ScMgPd2 (space group Fm-3m) was studied in r²SCAN, where its mean Bader basin volume (Sc) equals 10.5 Å³, its mean Bader basin volume (Mg) equals 5.7 Å³ and its mean Bader basin volume (Pd) equals 25.6 Å³.
Within r²SCAN, Sr2Cu3Si5 (space group Ibam) is found to have a mean Bader basin volume (Sr) of 17.0 Å³, a mean Bader basin volume (Cu) of 15.5 Å³ and a mean Bader basin volume (Si) of 18.7 Å³.
Within r²SCAN+U, RaCo2(PO4)2·H2O (space group C2) is found to have a mean Bader basin volume (Ra) of 28.4 Å³, a mean Bader basin volume (Co) of 10.0 Å³, a mean Bader basin volume (H) of 1.9 Å³, a mean Bader basin volume (P) of 2.8 Å³ and a mean Bader basin volume (O) of 15.1 Å³.
Within r²SCAN+U, Tl3Mn2VF9 (space group P-3m1) is found to have a mean Bader basin volume (Tl) of 25.5 Å³, a mean Bader basin volume (Mn) of 9.6 Å³, a mean Bader basin volume (V) of 10.1 Å³ and a mean Bader basin volume (F) of 13.4 Å³.